Calculated properties

Q: What does PBEsol give for NbRhIr2 [P4/mmm]?
A: The elastic stiffness c13 is 231.8 GPa, the elastic stiffness c33 is 519.6 GPa, the elastic stiffness c44 is 246.9 GPa, the Poisson's ratio (Hill) is 0.243, the longitudinal sound velocity vl (polycrystalline) is 5.996 km/s and the shear sound speed (polycrystalline) is 3.494 km/s.

Q: What does PBEsol give for Sc2InAl2N5 [R-3m]?
A: The elastic stiffness c13 is 95.89 GPa, the elastic stiffness c33 is 479.6 GPa, the elastic stiffness c44 is 137.1 GPa, the Poisson's ratio (Hill) is 0.225, the longitudinal sound velocity vl (polycrystalline) is 8.898 km/s and the shear sound speed (polycrystalline) is 5.299 km/s.

Task: estimate the PBEsol result for MgPtP [P-6m2].
Answer: elastic stiffness c13 65.26 GPa, elastic stiffness c33 89.71 GPa, elastic stiffness c44 18.24 GPa, direction-averaged Drude plasma frequency 6.322 eV, Drude plasma frequency for light polarized in the basal plane 6.880 eV and intraband plasma energy for polarisation parallel to the c axis 5.025 eV

Q: What does optPBE-vdW give for HfRh₂Cu intermetallic [#123]?
A: The elastic stiffness c13 is 161.1 GPa, the elastic stiffness c33 is 262.0 GPa, the elastic stiffness c44 is 103.7 GPa, the Poisson's ratio (Hill) is 0.311, the longitudinal sound velocity vl (polycrystalline) is 4.885 km/s and the shear sound speed (polycrystalline) is 2.556 km/s.

Task: estimate the rVV10 result for CaAgTeI [#166].
Answer: elastic stiffness c13 16.23 GPa, elastic stiffness c33 34.43 GPa, elastic stiffness c44 9.03 GPa and Poisson's ratio (Hill) 0.316

Q: What does r2SCAN give for SrAgO₂ (strontium silver oxide) [#123]?
A: The elastic stiffness c13 is 29.07 GPa, the elastic stiffness c33 is 142.0 GPa, the elastic stiffness c44 is 27.84 GPa, the Poisson's ratio (Hill) is 0.283, the longitudinal sound velocity vl (polycrystalline) is 5.280 km/s and the shear sound speed (polycrystalline) is 2.904 km/s.

Task: estimate the PBEsol result for K₂ScTlI₆ (potassium scandium thallium iodide) [#146].
Answer: elastic stiffness c13 11.14 GPa, elastic stiffness c33 12.15 GPa, elastic stiffness c44 6.47 GPa, Poisson's ratio (Hill) 0.362, longitudinal sound velocity vl (polycrystalline) 2.097 km/s and shear sound speed (polycrystalline) 0.975 km/s

Q: What does PBEsol give for MgMoCu₂ intermetallic [#123]?
A: The elastic stiffness c13 is 110.3 GPa, the elastic stiffness c33 is 168.7 GPa, the elastic stiffness c44 is 104.8 GPa, the Poisson's ratio (Hill) is 0.301, the longitudinal sound velocity vl (polycrystalline) is 5.385 km/s and the shear sound speed (polycrystalline) is 2.873 km/s.

Q: What does PBEsol give for Co2Pt2NiAl [P4mm]?
A: The elastic stiffness c13 is 190.5 GPa, the elastic stiffness c33 is 254.9 GPa, the elastic stiffness c44 is 149.7 GPa, the maximum local spin moment is 1.874 Bohr magnetons, the Poisson's ratio (Hill) is 0.301 and the longitudinal sound velocity vl (polycrystalline) is 5.214 km/s.

Q: What does PBEsol give for BaCa₂Zn intermetallic [#123]?
A: The elastic stiffness c13 is 11.71 GPa, the elastic stiffness c33 is 34.23 GPa, the elastic stiffness c44 is 12.03 GPa, the direction-averaged Drude plasma frequency is 3.112 eV, the Drude plasma frequency for light polarized in the basal plane is 3.310 eV and the intraband plasma energy for polarisation parallel to the c axis is 2.675 eV.

Task: estimate the PBEsol result for LaZnAsN [#160].
Answer: elastic stiffness c13 58.74 GPa, elastic stiffness c33 87.92 GPa, elastic stiffness c44 37.57 GPa, direction-averaged Drude plasma frequency 3.360 eV, Drude plasma frequency for light polarized in the basal plane 3.592 eV and intraband plasma energy for polarisation parallel to the c axis 2.840 eV

Task: estimate the LDA result for LiIrSe₂ (lithium iridium selenide) [#164].
Answer: elastic stiffness c13 39.85 GPa, elastic stiffness c33 73.00 GPa, elastic stiffness c44 37.39 GPa, Poisson's ratio (Hill) 0.246, longitudinal sound velocity vl (polycrystalline) 3.889 km/s and shear sound speed (polycrystalline) 2.257 km/s